Calculated properties

| formula | symmetry | theory | remark | alloy formation enthalpy from the Cm parent compounds Sn2BiSbSe5 and Sn2BiSbS5 [meV atom⁻¹] |
|---|---|---|---|---|
| monoclinic BiSSbSe4Sn2 | No. 8 | HSE06 hybrid DFT | doubtful: it includes the strain energy of another functional's geometry | 14.23 |